Task: estimate the RPBE//r2SCAN+rVV10 result for the reaction Mg* + 2 F* + PEt3(g) → Mg vacancy + MgF2(PEt3)(g) at a top Mg atom (originally bonded to 5 F) on MgF2 (110) (1.58 nm^2 surface supercell) (remark: not checked against measurements).
Answer: total reaction energy per atom removed 3.44 eV

Task: estimate the LAK on r2SCAN geometries result for an O atom (bonded to 2 In and 1 Ga; 2.60 Å from the defect) at an O vacancy (charge 0; the missing O was bonded to 3 Ga; nearest metals Ga at 1.4 Å, Ga at 1.9 Å, Ga at 2.3 Å, In at 3.4 Å and Ga at 3.7 Å) in In-Ga-O in the amorphous phase (In:Ga at. ratio 1:1) (remark: such values missed their lab check; a learned potential made the glass; the sign means little, as η is near 1).
Answer: ¹⁷O QCC (C_Q) 4.41 MHz

Q: What does r2SCAN ΔSCF give for a random atom in amorphous InGaZnO_x (In/Ga/Zn molar ratio 1/3/6) (no defects) (remark: not checked against measurements; a learned potential made the glass)?
A: The O 1s core-level shift (CLS) from the mean O 1s binding energy of the defect-free film, averaged over the 6 sites with 1 In and 3 Zn nearest neighbours is -0.34 eV, the ΔEB(O 1s) relative to the O average in the defect-free film (mean of the 3 sites coordinated to 4 Zn) is -0.04 eV, the mean shift in Zn 2p core-electron binding energy (ΔCEBE) across 16 sites, measured from the zinc average in the defect-free film is 0.05 eV, the Zn 2p BE shift vs. the defect-free film's Zn mean (lowest of 16 sites) is -0.52 eV, the Zn 2p chemical shift with respect to the average Zn 2p binding energy in the defect-free film, highest of 16 sites is 0.60 eV and the 1σ scatter in ΔEB(Zn 2p) over 16 sites is 0.32 eV.

Q: What does HSE06 give for a vacancy–titanium defect pair (V_{Si}–Ti_{Hf}) in zircon-type HfSiO4 (lowest-energy configuration for each charge state) (remark: the supercell may bias an open shell's anisotropy; not checked against measurements)?
A: The biaxial strain coefficient of the formation energy ((001) plane, tensile strain positive) in charge state -3, Fermi energy at the valence-band maximum is -61 meV/%, the minimum ∂E_form/∂ε over orientations, uniaxial tension along [100] with lateral relaxation, charge state -3, Fermi level at Ev is -32 meV/% and the maximum strain derivative of the defect formation energy over orientations, uniaxial tension along [100], charge state -3, Fermi level at the VBM is -26 meV/%.